Formula, Space group, Method, Result
intermetallic YZrFe2Co2, No. 44, MACE-MPA-0 (machine-learned potential), bulk modulus 117 GPa
Pb8SSe5Te2, No. 6, r2SCAN, electron effective mass 0.22 electron masses